First-principles data

Pd3PtSe4S4 (P-1) by TPSS (remark: doubtful: it includes the strain energy of another functional's geometry) → enthalpy of mixing ΔH_mix from the P21/c end members PdSeS and PtSeS -0.348 meV/atom